Calculated properties

rhombohedral ordered Sn₀.₁₂₅Si₀.₈₇₅C (space group R3m) was studied in revTPSS, where its electron effective mass equals 0.45 electron masses.
Within PBEsol, La2ZnO4 (space group Cmce) is found to have an electron effective mass of 1.23 electron masses.
monoclinic ordered W₀.₂₅Mo₀.₇₅O₃ (space group Pm) was studied in PBEsol, where its electron effective mass equals 0.85 electron masses.
rhombohedral Fe₂O₆PbTi (space group R3) was studied in PBEsol (remark: doubtful), where its electron effective mass equals 4.87 electron masses.
monoclinic N₈Si₃Zr₃ (space group Pm) was studied in PBEsol (remark: doubtful), where its electron effective mass equals 1.30 electron masses.
tetragonal ordered ZrSn₀.₅Si₀.₅O₄ (space group I-4m2) was studied in PBEsol, where its electron effective mass equals 0.73 electron masses.
rhombohedral ordered ZnS₀.₆Se₀.₄ (space group R3m) (at 3 GPa) was studied in PBEsol, where its electron effective mass equals 0.15 electron masses.
Within r²SCAN, rhombohedral ordered Cd₀.₇₅Zn₀.₂₅Se₀.₂₅Te₀.₇₅ (space group R3m) (at 1 GPa) is found to have an electron effective mass of 0.10 electron masses.